Simulation summary

With PET-OMat-S (machine-learned potential), we obtain for Zr6GaSi (zirconium gallium silicide) (P-6m2, no. 187) (remark: doubtful: the cell is unstable against strain in DFT) a second-order elastic constant C11 of 103.0 GPa, a second-order elastic constant C12 of 139.5 GPa, a second-order elastic constant C13 of 74.04 GPa, a second-order elastic constant C33 of 171.4 GPa and a second-order elastic constant C44 of 48.88 GPa.